First-principles data

Compound, Case, Functional, ⁷Li A-tensor eigenvalue with the smallest absolute value [MHz], ⁷Li A-tensor eigenvalue with the second-largest absolute value [MHz], Largest-magnitude principal value of the ⁷Li hyperfine tensor [MHz]
rock salt MgO, "(N_O–Li_Mg) defect complex, charge -1, spin 1/2, about C4v symmetry, nucleus: Li with 5 O at 2.04 to 2.17 Å and 1 N at 2.23 Å, part of the defect, 2.23 Å from the atom with the most spin", HSE, 5.20, 5.20, 16.2